Simulation summary

## ligand redistribution PtF₆(g) + SiCl₄(g) → PtClF₅(g) + SiCl₃F(g)
CCSD(T)//ωB97X-D3(BJ) results
remark: not checked against measurements; strong spin-orbit coupling is left out
enthalpy of reaction at 298 K: -136.8 kJ/mol

## interstitial H near the interface of SiO2 on Si(001), 0.4 Å into the amorphous SiO2 from interface 1, bonded to 1 O at charge +1, bonded to 1 Si at charge -1, Fermi level at the VBM of Si, against H2 molecules
HISS results
remark: one site in one model; not checked against measurements
formation energy, charge state +1: 0.41 eV
formation energy, charge state -1: 2.55 eV

## clean (001)-oriented monoclinic HfO₂ surface, surface Hf atom (bonded to 6 O, and to N of the adsorbate; 0.6 Å below the adsorbate-free surface's top heavy atom) beside intact adsorbed HfCp(NMe2)3, adsorbed at a surface density of 0.95 × 10¹⁴ per cm²
r2SCAN ΔSCF on r2SCAN+rVV10 geometries results
remark: its lab check passed, but had no case like this; the surface is metastable, as it has a lower form; partly dissociated, with a bond stretched by over 18%; its calibration, in a metal, may not carry over; a bond of the surface opens; less sure for a transition metal in a compound
Hf 4f7/2 binding energy (referenced to the vacuum level of the adsorbate-free surface, calibrated to one measured line): 21.90 eV

## β-Si₃N₄(0001) surface with 6.0 NH₂ and 6.0 NH groups per nm², etch step (*N)2(*NH)Si(NH2) + HF(g) + H2O(g) → (*N)2SiF(NH2)···*NH2 + H2O(g) (HF adding across the Si-N back bond (to *NH), with H2O as the proton's relay), 1.50 nm² slab cell
ωB97M-V//r2SCAN+rVV10 with a CCSD(T) cluster correction results
remark: not checked against measurements
total co-adsorption energy of the two molecules in the initial state, negative for binding: -1.28 eV
reaction energy ΔE = E(separated products) − E(separated reactants): 0.77 eV
final-state energy before desorption, relative to the separated reactants: 0.11 eV

## c-In₂O₃, (Mg_In–V_In) defect complex, In sites with 6 O ligands, mean bond length 2.18 Å, and 6 O ligands, mean bond length 2.19 Å, net spin moment 4 μB when the charge is +2 and 3 μB when it is +1
DFT (r2SCAN) results
remark: the same atoms are lower as another defect; one charge would lose its carrier to a band; from an extrapolated curve; such values missed their lab check
relaxation energy in charge state +2, from the equilibrium geometry of charge state +1: 0.33 eV
electron–phonon coupling strength (Huang–Rhys factor) in charge state +2, from the geometry of charge state +1: 9.5

## surface reaction OCHCH₂CO* + O* ⟶ OCCH₂CO* + OH* on the Ir(100) slab
harmonic transition-state theory on rev-vdW-DF2 results
remark: this method missed its lab check on barriers
log₁₀(k1/s⁻¹), forward step, per site with θ = 1 for each adsorbed reactant, T = 200 °C: 7.6
log₁₀(k1/s⁻¹), forward step, per site with θ = 1 for each adsorbed reactant, T = 300 °C: 8.5
log₁₀(k1/s⁻¹), forward step, per site with θ = 1 for each adsorbed reactant, T = 400 °C: 9.1
lg(k_rev/s⁻¹) at 300 °C, site-normalised, unit coverages: 3.5

## InGaZnO4 (space group P2/m), Sn on Ga's site next to a vacancy of Zn, with its cations ordered, net spin 1 μB at charge +2 and 0 μB at charge +1
HISS results
remark: one charge is never the lowest (negative U); such barriers missed their lab check, and real ones can be far lower
classical electron-capture energy barrier from the crossing of the configuration-coordinate curves, initial charge +2: 0.08 eV
electron capture barrier from Marcus theory (initial charge state +2): 0.10 eV
Eb,p (classical, CC diagram, q = +1 before capture): 0.00 eV
ΔEb for h⁺ capture (Marcus), initial charge state +1: 0.00 eV

## (101) surface of α-cristobalite SiO₂ with a single-silanol density of 4.9 nm⁻², C atom (in C9H21O3Ti; bonded to H, O and 2 C; one of 3 alike) of the adsorbed product of the step O-SiMe3* + Ti(OiPr)4 → O-Ti(OiPr)3* + SiMe3(OiPr) (earlier: SiMe3(NMe2) binds at O-H and loses NMe2 as HNMe2), adsorbed at a surface density of 0.61 × 10¹⁴ per cm²
r2SCAN on r2SCAN+rVV10 geometries results
remark: the product may have lower forms
ground-state q_Bader(C): 0.52 e
Bader atomic charge q(C) in the core-hole final state, hole charge counted: -0.55 e
increase in the adsorbate's Bader electron population with the core hole (an overestimate of the charge transfer): 0.10
initial-state C 1s CLS range over like atoms (max − min): 0.06 eV

## H₃PO₄-assisted SiF₃-NHSiF₃ + H2O reaction (aqueous Si–N cleavage, silicon nitride cluster model), 1 M etchant, 3 more waters treated explicitly, associative channel
ωB97M-V/SMD//B3LYP-D4 results
remark: this method missed its lab check; no saddle was found, so a constrained structure stands in for it
electronic energy of the first transition state (Si-O bond formation) relative to the separated reactants: -31.9 kJ/mol

## clean Σ9 (221)[1-10] symmetric tilt boundary of fcc Cu, strained perpendicular to the boundary plane at 0 K, in-plane lattice constants frozen, 80-site cell, smallest lateral dimension 5.1 Å, interboundary distance 12 Å, ENCUT 450 eV, strain from the clean-bicrystal length
DFT (r2SCAN) results
remark: not fully relaxed
centre-to-nearest-nucleus radius of the biggest void at 18% elongation: 2.8 Å
maximum lateral displacement between neighbouring atoms at 18% strain: 1.9 Å

## Mo (space group Im-3m), I diffusing interstitially
RPBE + harmonic transition-state theory on rescaled r2SCAN geometries and vibrations results
remark: not checked against measurements; the small cell strains the interstitial, raising its energy; the small cell strains the saddle, raising its energy; most of the impurity would be trapped at vacancies, so a measured diffusivity would be lower
log₁₀ D (D in m²/s) at 100 °C: -15.1
log₁₀ D (D in m²/s) at 400 °C: -11.9
log₁₀ D (D in m²/s) at 800 °C: -10.4
activation energy for diffusion from the Arrhenius slope at 400 °C: 0.53 eV
log10 D0 (D0 in m²/s, T = 400 °C): -8.0

## outward diffusion of P at the Nb(110) surface, 1.6 P atoms/nm², from its most stable site 2.15 to 4.3 Å deep to that on the surface
rev-vdW-DF2 + harmonic transition-state theory results
remark: not checked against measurements
log₁₀(k/s⁻¹) at 200 °C: -2.7
log₁₀(k/s⁻¹) at 300 °C: 0.0
log₁₀(k/s⁻¹) at 400 °C: 1.9